Computed values

Compound; System; Method; Remark; C_Q(⁶⁷Zn) [MHz]; EFG asymmetry parameter η
a-InGaZnO4 (cooling rate 3 K/ps); "Zn atom (with a share of the trapped electrons; neighbours O at 2.07, 2.12 and 2.16 Å; nearest metal Ga at 2.61 Å; 1.68 Å from the defect) at an O vacancy holding one H (charge -1; as H on metal; the missing O was bonded to 2 Ga and 1 Zn; nearest metals Ga at 1.6 Å, Zn at 1.7 Å, Ga at 2.1 Å, Ga at 3.1 Å and Zn at 3.5 Å)"; HSE06 on r²SCAN geometries; "such values missed their lab check; a learned potential made the glass; it may ionize in a larger cell; metals trap two of the electrons, and in HSE06 such forms are almost never as stable as charge +1; the sign means little, as η is near 1"; -17.1; 0.88